LiCuO (space group I4/mmm, #139), C dopant on an O site (CO)
functional: DFT-HSE06
acceptor ionization energy (0/1−): 1.19 eV
(0/1−) defect level below the bottom of the conduction band: 1.11 eV

C4H5LiO2 (space group C2/c, #15), (20-1) facet, top layer H (out of H3CO), then HC, H, C, H2CO (out of H3CO) and LiC
functional: r2SCAN+rVV10
outward relaxation of surface H atoms relative to the slab center: 0.20 Å

Ba2FeGe2O7 (space group P-42_1m, #113), (110) facet, top layer Ba, then 2 O, from the bulk band edges
functional: r2SCAN+U
VBM depth below vacuum: 2.98 eV

NiPd3Si4 (space group P2_1/m, #11), dilute Ta dopant
functional: DFT-r2SCAN
remark: it replaces Pd
enthalpy of solution at saturation: 1.38 eV
volume change: 4.0 Å³ per solute atom

Na2Ba2UO2S4 (space group P-1, #2), O on the S site (OS), site multiplicity 2, Wyckoff letter i, coordinates 0.1, 0.2, 0.62
functional: r2SCAN with HSE06 band edges
zero-phonon line energy E_ZPL for capture of an electron by the defect with charge +1: 2.05 eV
relaxation energy for electron capture in charge state +1: 0.71 eV
avg. phonon energy (e⁻ capture at q = +1): 29 meV
lower bound on the Huang–Rhys factor S for electron capture in charge state +1: 24.2
classical ΔE_b for nonradiative electron capture at charge +1: 0.63 eV
photoluminescence peak energy for radiative recombination of a conduction-band electron with the defect in charge state +1: 1.34 eV

Mn3ZnC (space group Pm-3m, #221), (111) facet, top layer C, then Mn3Zn
functional: DFT-r2SCAN
workfunction: 5.12 eV

bixbyite indium sesquioxide, complex formed by a Ge dopant on an In site and a Mo dopant on an In site (GeIn–MoIn)
functional: DFT-HSE06
total magnetization for charge state q = +4: 0 μB
total magnetization for charge state q = +3: 1 μB

tri-α-PbO2-type zinc tantalate, neutral missing O atom (VO), Wyckoff position 8d at (0.22, 0.46, 0.57), in the O-rich limit
functional: DFT-r2SCAN
formation energy before geometry optimization: 6.23 eV
net magnetic moment change Δμ: 0.0 μB

4H-SiC (space group P63mc), interstitial C
functional: DFT-HSE06
total magnetization for charge state q = +2: 0 μB
total magnetization for charge state q = +1: 1 μB
total magnetization for charge state q = -1: 1 μB
total magnetization for charge state q = -2: 0 μB

PtSnTe (space group Pca2_1, #29), N dopant on a Te site (NTe), under the most favorable growth conditions for the defect
functional: r2SCAN with HSE06 band edges
remark: further charges may be stable
formation energy (charge +1, Fermi level at VBM): 5.04 eV
formation energy (charge -1, Fermi level at VBM): 5.11 eV

Hg2As3Br (space group C2/c), Cl on Br's site, in the growth that favours it most
functional: r2SCAN+rVV10 with HSE06 band edges
formation energy with the Fermi level at midgap: 0.04 eV

BaCuSi2P3 (space group P21/m), C on P's site, site 2e at 0.91 0.25 0.37
functional: DFT-HSE06
acceptor ionization energy (0/1−): 0.03 eV
(0/1−) defect level below the bottom of the conduction band: 1.10 eV

CaMn2P2 (space group P-3m1), (10-11) surface, ending in Mn over P, from the bulk band edges
functional: DFT-HSE06
VBM depth below vacuum: 4.08 eV

2H-molybdenum sulfoselenide (space group P6_3mc, #186), missing Se atom (VSe)
functional: DD-RSH-CAM
acceptor ionization energy (0/1−): 0.78 eV
(0/1−) defect level below the bottom of the conduction band: 0.55 eV

Sr4SeS3 (space group C2/m, #12), missing Sr atom (VSr), site multiplicity 4, Wyckoff letter i, coordinates 0.37, 0, 0.13
functional: r2SCAN+rVV10 with HSE06 band edges
(1−/2−) defect level above the top of the valence band: 1.09 eV
(1−/2−) defect level below the bottom of the conduction band: 2.18 eV

monoclinic hafnium dioxide, complex formed by a Sc dopant on a Hf site and a Sc dopant on a Hf site (ScHf–ScHf)
functional: PBE0
(0/2−) defect level above the top of the valence band: 1.64 eV

HfZr5N5 (space group C2/m), (001) surface, ending in half a plane of Zr over ZrN
functional: DFT-r2SCAN
surface formation energy: 2.25 J m⁻²

L12 ZrIr3 (space group Pm-3m), neutral Ir vacancy, Ir-rich
functional: DFT-r2SCAN
defect formation enthalpy ΔH_f: 2.89 eV

CsCl-type ZrZn, (111) facet, top layer half a plane of Zn, then Zr
functional: DFT-r2SCAN
workfunction: 3.90 eV

HfRh4Zn2Si (space group P4/mmm, #123), (001) facet, top layer half a plane of ZnSi, then 2 Rh
functional: DFT-r2SCAN
workfunction: 4.42 eV

La9Ru4In5 (space group I4/mmm), dilute Mn solute
functional: DFT-r2SCAN
remark: it replaces In; with a chemical potential of -0.9 eV for the replaced atom
solution energy E_sol (elemental solute reference): 0.57 eV

Ti5Si2C3 MAX phase
functional: DFT-r2SCAN
Ti–C nearest-neighbor distance: 2.09 Å
Ti–Si nearest-neighbor distance: 2.69 Å

ScCrF6 (space group Fm-3m, #225), (110) facet, top layer half a plane of F, then ScCrF2, from the bulk band edges
functional: DFT-HSE06
VBM depth below vacuum: 10.59 eV

InSiSe3 (space group P-31m, #162), (10-13) facet, top layer Se, then Se, half a plane of Si, Se, In, Se and Se
functional: r2SCAN+rVV10
surface formation energy: 0.30 J m⁻²

GaN (gallium mononitride), complex formed by a Li dopant on a Ga site and interstitial Li (Li(Ga)–Li(i))
functional: DFT-r2SCAN
acceptor ionization energy (0/1−): 0.22 eV

HgInSI (space group P3m1, #156)
functional: r2SCAN+rVV10
monolayer thickness excluding van der Waals radii: 5.60 Å
single-layer strain on separation from the parent crystal: -0.2 %
basal spacing of the crystal: 8.82 Å
shortest interatomic distance between layers: 3.97 Å

Ca(SCN)2 (space group C2/c), S on N's site
functional: DFT-HSE06
(1+/0) defect level above the top of the valence band: 2.29 eV
donor ionization energy (1+/0): 2.31 eV
acceptor ionization energy (0/1−): 2.38 eV
(0/1−) defect level below the bottom of the conduction band: 2.22 eV
(1−/2−) defect level above the top of the valence band: 3.31 eV
(1−/2−) defect level below the bottom of the conduction band: 1.29 eV

CaFe2O4-type strontium yttrate, missing Sr atom (VSr), under the most favorable growth conditions for the defect
functional: r2SCAN with HSE06 band edges
remark: further charges may be stable
formation energy (charge +2, Fermi level at VBM): 2.94 eV
formation energy (charge 0, Fermi level at VBM): 3.79 eV
formation energy (charge -1, Fermi level at VBM): 4.29 eV
formation energy (charge -2, Fermi level at VBM): 5.22 eV

ErCd3 (space group Cmcm, #63), (110) facet, top layer Cd, then Cd and Cd
functional: DFT-r2SCAN
outward relaxation of surface Cd atoms relative to the slab center: -0.18 Å

kesterite-type copper magnesium tin selenide, excess electron self-trapped as a small polaron
functional: DFT-r2SCAN
remark: no self-trapped carrier was found
self-trapping energy: 0.00 eV

BaRh2Ge4S6 (space group Pbca, #61), (100) facet, top layer S, then Ge
functional: DFT-r2SCAN
surface formation energy: 0.76 J m⁻²

InP (indium monophosphide), interstitial Ag (Ag(i)), under the most favorable growth conditions for the defect
functional: r2SCAN+rVV10 with HSE06 band edges
formation energy with the Fermi level at midgap: 1.31 eV